Calculated properties

At the HSE06 hybrid DFT level, CoPt₂Ni₃ [P3m1] shows a net magnetization of 0.8 Bohr magnetons per atom.